Simulation summary

* monoclinic hafnium dioxide, Y–Nb complex (YHf–NbHf), charge -1, spin 1/2, about C1 symmetry, nucleus: O with 3 Hf at 2.10 to 2.28 Å and 1 Nb at 2.22 Å, 2.22 Å from the atom with the most spin: DD-PBE0 on HSE06 geometries isotropic part of the ¹⁷O hyperfine tensor 0.40 MHz, anisotropic ¹⁷O hyperfine coupling constant b (A∥ = a + 2b) -3.29 MHz, spin density integrated over the atom's Voronoi cell 0.030 electrons
* alpha-aluminium oxide [R3̄c], Si–C complex (SiAl–CO), charge +1, spin 1, about C1 symmetry, nucleus: O with 4 Al at 1.85 to 1.99 Å, 2.66 Å from the atom with the most spin: r2SCAN on HSE06 geometries (remark: in a test radical the isotropic part was over 25% off the all-electron value) isotropic part of the ¹⁷O hyperfine tensor -9.96 MHz, anisotropic ¹⁷O hyperfine coupling constant b (A∥ = a + 2b) -4.59 MHz
* monoclinic zirconium oxide [P2₁/c], Sr–Nb complex (SrZr–NbZr), charge 0, spin 1/2, about C1 symmetry, nucleus: O with 1 O at 2.09 Å and 4 Zr at 2.21 to 2.48 Å, 2.09 Å from the atom with the most spin: DFT-HSE06 (remark: this charge is never the stable one) isotropic part of the ¹⁷O hyperfine tensor -78.6 MHz, anisotropic ¹⁷O hyperfine coupling constant b (A∥ = a + 2b) -70.9 MHz, ¹⁷O quadrupolar coupling constant C_Q -6.61 MHz, η_Q 0.03, spin density integrated over the atom's Voronoi cell 0.436 electrons, s-orbital spin population in the atom's PAW sphere 0.012 electrons